Computed values

r2SCAN gives a periodically ordered alloy containing 1 B_Al per 2 Al lattice sites in aluminum nitride (P6₃mc) (B4 parent lattice, cell formula AlBN₂, cell symmetry P3m1, total charge 0, complete (0001) planes of B, [0001] tensile test under uniaxial stress conditions) a transverse strain (perpendicular to the load and to [2-1-10], at 1% tensile strain) of -0.2 %, a transverse strain (perpendicular to the load and to [2-1-10], at 2.5% tensile strain) of -0.4 %, a transverse strain (perpendicular to the load and to [2-1-10], at 5% tensile strain) of -0.7 %, a transverse strain (perpendicular to the load and to [2-1-10], at 7.5% tensile strain) of -1.0 %, a transverse strain (perpendicular to the load and to [2-1-10], at 10% tensile strain) of -1.2 % and a transverse strain (perpendicular to the load and to [2-1-10], at 12.5% tensile strain) of -1.3 %.

r2SCAN predicts that silicon (Fd3̄m) (under [210] uniaxial tensile stress) has a transverse strain (perpendicular to the load and to [001], at 1% tensile strain) of -0.1 %, a transverse strain (perpendicular to the load and to [001], at 2.5% tensile strain) of -0.3 %, a transverse strain (perpendicular to the load and to [001], at 5% tensile strain) of -0.6 %, a transverse strain (perpendicular to the load and to [001], at 7.5% tensile strain) of -0.8 %, a transverse strain (perpendicular to the load and to [001], at 10% tensile strain) of -0.9 % and a transverse strain (perpendicular to the load and to [001], at 12.5% tensile strain) of -1.0 %.

r2SCAN gives Ir (Fm-3m) (in compression along [111], other stresses relaxed) (remark: past the first instability in r2SCAN) a transverse strain (perpendicular to the load and to [1-10], at 10% compressive strain) of 3.3 %, a transverse strain (perpendicular to the load and to [1-10], at 12% compressive strain) of 4.5 %, a transverse strain (perpendicular to the load and to [1-10], at 14% compressive strain) of 6.2 %, a transverse strain (perpendicular to the load and to [1-10], at 14.5% compressive strain) of 6.7 %, a transverse strain (perpendicular to the load and to [1-10], at 16% compressive strain) of 8.3 % and a transverse strain (perpendicular to the load and to [1-10], at 18% compressive strain) of 14.1 %.

r2SCAN gives MoSi2 (I4/mmm) (C11b structure, in compression along [100], other stresses relaxed) a transverse strain (along [010], at 0.8% compressive strain) of 0.2 %, a transverse strain (along [010], at 2% compressive strain) of 0.5 %, a transverse strain (along [010], at 4% compressive strain) of 1.1 %, a transverse strain (along [010], at 6% compressive strain) of 1.6 %, a transverse strain (along [010], at 8% compressive strain) of 2.2 % and a transverse strain (along [010], at 10% compressive strain) of 3.0 %.

r2SCAN gives carbon (Fd3̄m) (under [100] uniaxial tensile stress) a transverse strain (along [010], at 15% tensile strain) of -0.3 %, a transverse strain (along [010], at 17.5% tensile strain) of -0.2 %, a transverse strain (along [010], at 20% tensile strain) of 0.1 %, a transverse strain (along [010], at 22.5% tensile strain) of 0.4 %, a transverse strain (along [010], at 25% tensile strain) of 0.7 % and a transverse strain (along [010], at 27.5% tensile strain) of 1.1 %.

r2SCAN gives rhodium metal (Fm3̄m) (under [111] uniaxial tensile stress) (remark: run without spin, though a magnetic state lies lower at the highest stress) a transverse strain (perpendicular to the load and to [1-10], at 1% tensile strain) of -0.2 %, a transverse strain (perpendicular to the load and to [1-10], at 2.5% tensile strain) of -0.5 %, a transverse strain (perpendicular to the load and to [1-10], at 5% tensile strain) of -0.9 % and a transverse strain (perpendicular to the load and to [1-10], at 7.5% tensile strain) of -1.3 %.

r2SCAN gives a periodically ordered alloy containing 1 Sb_As per 4 As lattice sites in gallium(III) arsenide (F4̄3m) (neutral Ga₄As₃Sb supercell, space group P4̄3m, uniaxial tension along [111], all other stress components relaxed) a transverse strain (along [1-10], at 1% tensile strain) of -0.2 %, a transverse strain (along [1-10], at 2.5% tensile strain) of -0.4 %, a transverse strain (along [1-10], at 5% tensile strain) of -0.7 %, a transverse strain (along [1-10], at 7.5% tensile strain) of -1.0 %, a transverse strain (along [1-10], at 10% tensile strain) of -1.2 % and a transverse strain (along [1-10], at 12.5% tensile strain) of -1.4 %.